First-principles data

We ran r2SCAN+rVV10 on Hf(NMe2)4 adsorbed on hydroxylated monoclinic ZrO2(-111), with 2.3 terminal OH, 2.3 bridging OH and 2.3 H2O per nm² (coverage 0.75 × 10¹⁴ cm⁻², molecular state) (remark: not checked against measurements; partly dissociated, with a bond stretched by over 18%; at best metastable, as a reacted form is lower in r2SCAN+rVV10; a bond of the surface opens) and found that its E_slab+ads − E_slab − E_ads,free is -1.77 eV. When BHF2 adsorbed on Rh(100) is calculated with optB88-vdW//rev-vdW-DF2 (remark: the same calculation in rev-vdW-DF2 missed its lab check; some starts fell apart, so it may be short-lived), the chemisorption or physisorption energy (negative if bound) is -0.14 eV and the formation energy referenced to gas-phase HF, BH3 and H2 is -3.15 eV. When the Mg(B)-C(B) associate in cubic BN [F-43m] (charge 0, atom: C with 4 N at 1.43 to 1.53 Å, part of the defect) is calculated with PBEsol ΔSCF on r2SCAN geometries (remark: such values missed their lab check), the C 1s core-level binding energy shift relative to substitutional C on the N site in charge state -1 is 8.66 eV. We ran DD-PBE0 on HSE06 geometries on the N(i)-Ta(Hf) associate in monoclinic HfO2 [P2_1/c] (charge -3, spin 1/2, about C1 symmetry, nucleus: Hf with 7 O at 2.06 to 2.20 Å, 3.38 Å from the atom with the most spin) (remark: hardly checked against measurements for such a metal; the isotropic part lacks core polarization) and found that its isotropic hyperfine coupling constant of ¹⁷⁷Hf is 9.81 MHz and its dipolar ¹⁷⁷Hf hyperfine coupling constant T (A∥ = a_iso + 2T) is 0.45 MHz. When the reaction Ni(EtCp)2(g) + 14 HCOOH(g) → Ni(s) + 28 CO(g) + 23 H2(g) is calculated with rev-vdW-DF2 (remark: this method missed its lab check, putting depositions too far uphill), the reaction energy (electronic) is 34.38 eV, the reaction free energy at 200 °C with each gas at 1 bar is 4.67 eV, the reaction free energy at 300 °C with each gas at 1 bar is -0.27 eV and the reaction free energy at 400 °C with each gas at 1 bar is -5.24 eV. When an O atom (bonded to 1 In and 3 Zn; 3.12 Å from the defect) at interstitial H (charge -1; as a hydroxyl; nearest metals Zn at 2.2 Å, Zn at 2.4 Å, In at 2.5 Å, Zn at 2.7 Å and In at 2.7 Å) in amorphous mixed oxide of indium, gallium and zinc in the atomic proportions 5:1:6 is calculated with r²SCAN (remark: such values missed their lab check; a learned potential made the glass; it may ionize in a larger cell; metals trap two of the electrons, and in HSE06 such forms are almost never as stable as charge +1), the nuclear quadrupole coupling constant C_Q of ¹⁷O is 1.04 MHz and the ηQ is 0.26. When Be on Ga's site next to F on N's site in wurtzite GaN [P63mc] (charge -1, C1 but nearly Cs symmetry, local vibrational mode: the highest of 4) is calculated with PBEsol at r2SCAN's lattice (remark: may lie within the host's longitudinal optical band), the harmonic vibrational wavenumber is 731 cm-1. When the etch step (*O)SiF3 + HF(g) + NH3(g) → *OH + NH3(g) + SiF4(g) (HF breaking the last Si-O back bond, with NH3 as the proton's relay; once the site has reacted with 1 HF) on amorphous SiO2 with an OH coverage of 4.1 nm⁻² (one Si at the site coordinated before the step to F at 1.56, 1.57 and 1.57 Å and O at 1.59 Å, 1.45 nm² simulation cell) is calculated with rev-vdW-DF2//r2SCAN+rVV10 (remark: r2SCAN+rVV10 missed its lab check on barriers; a barrierless path may exist; a higher saddle may lie on the way; one patch of a glass that a learned potential made; one site of one small amorphous model; the saddle covers only a later part of the step; the surface is metastable, as it has a lower form), the activation energy Ea, referenced to the adsorbed state is 0.60 eV and the energy of the TS referenced to the separated reactants is -1.04 eV. We ran r2SCAN+rVV10 on antipolar orthorhombic (Pbca) HfO2 co-doped with 6.25 cat.% Sr and 6.25 cat.% Mo (0 GPa, Hf28Sr2Mo2O64 quasirandom supercell, single configuration) (remark: not checked against measurements) and found that its calculated energy band gap (counting any defect levels) is 1.93 eV. When Ta substituting for Sc at the Σ3 (112)[1-10] symmetric tilt grain boundary of L1₂ Al3Sc (0.61 at/nm² of solute) is calculated with RPBE (remark: not checked against measurements), the segregation energy from the same sort of site in bulk Al3Sc (negative if bound) at the most stable site is -0.65 eV. When Bi/Cu(111) (single adatom, B step, triangular microfacet) is calculated with transition-state theory on RPBE with r2SCAN+rVV10's prefactor (remark: the same calculation in r2SCAN+rVV10 missed its lab check on barriers; the prefactor is assumed, and may be tenfold off; only a scale, as the barrier is under 3 kT), the push-out rate per path for descending the step at 25 °C is 1.6e+11 s⁻¹, the push-out rate per path for descending the step at 100 °C is 2.3e+11 s⁻¹, the push-out rate per path for descending the step at 250 °C is 3.6e+11 s⁻¹ and the push-out rate per path for descending the step at 400 °C is 4.5e+11 s⁻¹. We ran RPBE on grain boundary diffusion of Ti in bcc Mo along the Σ3(112)[1-10] symmetric tilt boundary (remark: the same calculation in r2SCAN missed its lab check) and found that its energy of the segregated solute minus that at its most stable site in bulk Mo is 0.11 eV. We ran rev-vdW-DF2 on the reaction H2* → 2 H* on Al-terminated γ-TiAl(110) precovered with 10.2 CH3 per nm² (1.37 nm² cell) (remark: not checked against measurements; the surface itself rearranges; the layer rearranges into a lower form than its reference; the layer has a lower arrangement that the search missed; may include a further rebuilding of the surface) and found that its reaction energy with each species adsorbed separately is -1.46 eV. We ran r2SCAN on r2SCAN+rVV10 geometries on a C atom (in C6MoO6; bonded to O and Mo; one of 2 alike) of reacted Mo(CO)6 (split into C5MoO5 (on Ta) and CO (on Ta)) on bare θ-TaN(0001), ending in Ta (coverage 1.12 per nm²) (remark: the surface is metastable, as it has a lower form; other products may be lower) and found that its ground-state QTAIM charge of C is 0.87 e, its Bader charge of C with the core hole (hole charge included) is 0.20 e, its Bader electrons gained by the adsorbate upon core-hole creation (overestimates the charge transfer) is 0.95 and its range (max − min) of C 1s shifts over like atoms in the initial-state approximation is 0.12 eV. We ran HSE on W on In's site next to a vacancy of Zn in InGaZnO4 [P2/m] (with its cations ordered, on the In site with 6 O neighbours at a mean 2.19 Å, net spin 0 μB at charge +1 and 1 μB at charge 0) (remark: such values missed their lab check) and found that its emission FWHM at 0 K for hole capture in charge state 0 is 0.47 eV. When Mo(Ga) in monoclinic Ga2O3 (charge +2, spin 1/2, on the Ga site with 6 O at a mean 2.00 Å, about Cs symmetry, nucleus: Ga with 6 O at 1.91 to 2.11 Å, 3.14 Å from the atom with the most spin, mean of 2 alike) is calculated with PBEsol on HSE06 geometries (remark: the isotropic part lacks core polarization), the A_iso(⁶⁹Ga) is 208 MHz and the dipolar hyperfine coupling T(⁶⁹Ga) (A∥ = A_iso + 2T) is 3.96 MHz. We ran RPBE//rev-vdW-DF2 on the reaction Ti(cyclo[CCHCHCHCHCH])(C6H6)* → Ti(C6H6)* + cyclo[CCHCHCHCHCH]* on Si/Ti-terminated C54-TiSi2(131) (axes a < b < c) (remark: this method puts whole depositions too far uphill) and found that its reaction energy with each species adsorbed separately is -0.13 eV. When a Br atom (in Br3Ti; bonded to Ti, and to Ru of the surface) of reacted TiBr4 (split into Br3Ti (on O and Ru) and Br (on Ru)) on Ru(0001)-p(2×2)-O (θ = 1/4, hcp sites) (at a coverage of 0.99/nm²) is calculated with r2SCAN+rVV10 (remark: other products may be lower), the length of the Br–Ti bond is 2.45 Å, the Br–Ru(surf) bond length is 2.59 Å and the vertical offset Δz from the highest non-H atom of the pre-adsorption surface is 1.4 Å. When the reaction MoF5(g) + 17/12 Si3H8(g) → MoSi2(s) + 1/4 SiF4(g) + 2 SiF2(g) + 17/3 H2(g) is calculated with CCSD(T) with measured sublimation enthalpies and rev-vdW-DF2's formation energy of the solid, the heat of reaction at 298 K (ΔH) is -6.99 eV. We ran LC-ωPBE-D3(BJ)/SMD//B3LYP-D4 on Al-N bond breaking by HBr(aq) in AlN modeled as an Al(OH)2(H2O)-NH2 cluster (pathway with the new ligand coordinating to the metal first, 3 additional explicit waters, preformed etchant complex at 1 mol/L) (remark: this method missed its lab check; the metal has fewer neighbors than in many solids, so may react far more easily than its film; the metal may hold too few waters; ωB97M-V's barriers on metals are below measured ones) and found that its ΔG‡(25 °C, largest rise from reactants or any earlier minimum) is 55.4 kJ/mol and its log10 of the Eyring rate constant per bond (s⁻¹) at 25 °C and 1 M preassociated etchant is 3.1. When Si–N bond cleavage in water of the SiON model cluster Si(OSiH3)(NH2)2–NHSiH3 by HF2⁻ accompanied by NH4⁺ (3 additional explicit water molecules, 1 M preassociated etchant, associative pathway) is calculated with PBE0-D3(BJ)/SMD//B3LYP-D4 (remark: this method missed its lab check), the relative Gibbs energy of intermediate 3 (adduct, 25 °C, separated reactants = 0) is -51.6 kJ/mol, the relative Gibbs energy of TS4 (2 H transfers, 25 °C, separated reactants taken as zero) is -11.1 kJ/mol, the G(INT4, adduct) − G(separated reactants) at 25 °C is -16.9 kJ/mol, the Gibbs energy at 25 °C of the fifth transition state, in which the silicon–nitrogen bond breaks, measured from the separate reactants is 6.2 kJ/mol and the relative Gibbs energy of the post-reaction complex (25 °C, separated reactants as zero) is -81.8 kJ/mol. When Sb interstitial in a-Hf41Si11N48 (atom relaxed after insertion at the largest voids, unweighted mean over sites) is calculated with r²SCAN (remark: this method missed its lab check; a learned potential made the glass; single hops understate the barrier to diffusion), the Em of the easiest single hop is 2.19 eV and the E_sol at the TS of the minimum-barrier hop (vs. bulk Sb) is 3.22 eV. When the gas-phase abstraction Ru(acac)3 + H → Ru(CH3C(O)CHC(CH2)O)(acac)2 + H2 (acac: acetylacetonate) is calculated with transition-state theory with Eckart tunneling on ωB97M-V//ωB97X-D3(BJ) (remark: not checked against measurements), the log₁₀ of the rate coefficient in cm³ molecule⁻¹ s⁻¹ at 100 °C in the high-pressure limit is -14.8, the log₁₀ of the rate coefficient in cm³ molecule⁻¹ s⁻¹ at 200 °C in the high-pressure limit is -14.1, the log₁₀ of the rate coefficient in cm³ molecule⁻¹ s⁻¹ at 300 °C in the high-pressure limit is -13.5 and the log₁₀ of the rate coefficient in cm³ molecule⁻¹ s⁻¹ at 400 °C in the high-pressure limit is -13.1. When Au on Si's site next to Ga on Si's site in diamond cubic Si [Fd-3m] (charge -1, spin 1/2, about Cs symmetry, nucleus: Au with 3 Si at 2.36 to 2.39 Å and 1 Ga at 2.65 Å, part of the defect, 2.39 Å from the atom with the most spin) is calculated with HSE, the atomic spin population (Voronoi partitioning) is 0.184 electrons, the l = 0 projected spin population in the atom's PAW sphere is -0.003 electrons, the p-orbital spin population in the atom's PAW sphere is 0.083 electrons and the integrated d spin density inside the atomic PAW sphere is 0.046 electrons. We ran r²SCAN on the metal with the most spin at an O vacancy holding one H (charge 0; with one electron trapped on metals) in amorphous mixed oxide of indium, gallium and zinc in the atomic proportions 2:3:1 (remark: not checked against measurements; a learned potential made the glass; this method's Ga and In couplings were 30 to 70% too small in two measured radicals; the isotropic part lacks core polarization; such forms are almost never the stable ones; some sites may ionize in a larger cell; some sites aren't minima in HSE06) and found that its isotropic ¹¹⁵In hfcc, mean across 9 sites where it is In is 3851 MHz, its ¹¹⁵In isotropic hyperfine parameter a_iso (lower end of the range over 9 sites where that metal is In) is 1650 MHz, its Fermi-contact term of the ¹¹⁵In hyperfine interaction (highest value among 9 sites where that atom is In) is 7667 MHz and its 1σ dispersion of A_iso(¹¹⁵In) among 9 sites where that is In is 2026 MHz. We ran DD-PBE0 on HSE06 geometries on the Zn(Al)-Mg(Al) associate in wurtzite AlN (charge +1, spin 3/2, about C1 symmetry, nucleus: Al with 4 N at 1.87 to 1.91 Å, 1.91 Å from the atom with the most spin, mean of 2 alike) (remark: the ground state is unsure) and found that its ²⁷Al CQ is 5.47 MHz and its atomic spin population (Voronoi partitioning) is -0.004 electrons. When an O atom (bonded to 1 In and 2 Ga; 3.60 Å from the defect) at interstitial H (charge -1; as H on metal; nearest metals Ga at 1.6 Å, In at 2.5 Å, Ga at 2.7 Å, Ga at 2.8 Å and In at 3.5 Å) in amorphous In-Ga oxide (In:Ga = 1:2) is calculated with HSE06 on r2SCAN geometries (remark: such values missed their lab check; a learned potential made the glass; usually not the lowest form at this charge; includes a lasting rearrangement of the glass), the nuclear quadrupole coupling constant C_Q of ¹⁷O is 5.05 MHz. When a single P adatom on the Al(111) surface is calculated with GGA-PBEsol (remark: not checked against measurements), the ΔE_ads from the free atom (negative = exothermic) is -4.735 eV. We ran CCSD(T)//ωB97X-D3(BJ) on the gas-phase ion-pair formation e⁻ + ScCl3(SMe2) → ScCl3⁻ + Me2S⁺ + e⁻ (remark: not checked against measurements) and found that its 0 K thermochemical limit for the reaction is 8.32 eV. We ran r²SCAN on an O atom (bonded to 2 In and 1 Ga; 3.17 Å from the defect) at interstitial H (charge -1; as H on metal; nearest metals In at 1.9 Å, In at 2.0 Å, In at 3.0 Å, Zn at 3.5 Å and Zn at 3.6 Å) in amorphous mixed oxide of indium, gallium and zinc in the atomic proportions 2:1:3 (remark: not checked against measurements; a learned potential made the glass; usually not the lowest form at this charge; includes a lasting rearrangement of the glass; without the cell's charged background, about 0.2 eV higher per unit of positive charge; with the core hole its sign may differ) and found that its initial-state O 1s core-level shift (CLS) from the mean O binding energy in the defect-free film is -0.22 eV and its initial-state ΔBE(O 1s) vs. the same atom without the defect is -0.07 eV. We ran HSE06 on r2SCAN+rVV10 geometries on Y on the Hf sublattice at the 180° domain boundary on (010) in polar orthorhombic Hf0.5Zr0.5O2 (Pca2_1, No. 29) (tetragonal pattern kept, polar layers in register, cations ordered in planes alternating along c, -1% biaxial strain across the polar axis, charge -1, defect at (0, 0, 0) of the non-polar parent cell, one defect per 53 Å² of wall, wall moving with O staying in its cation tetrahedron) (remark: not checked against measurements; the wall slides freely from some places; uncorrected for its images' field, which can attract the wall) and found that its overall energy barrier for the domain wall to pass the defect, easier direction is 0.325 eV and its overall energy barrier for the domain wall to pass the defect, harder direction is 0.462 eV. We ran r2SCAN+rVV10 on the ligand transfer F* + SiCl2(CH3)2 → Cl* + SiFCl(CH3)2, which hands Cl to a top Sc atom (originally bonded to 6 F) on ScF3(100) at its sixfold site (1.62 nm² cell) (remark: this method missed its lab check on barriers; a lower path may exist; a more strongly bound state lies off this path; other bonds change too; the barrier may be largely the molecule's release from another site; the saddle covers only part of the step) and found that its overall energy barrier, desorption included (largest energy rise from any state to any later state) is 1.03 eV.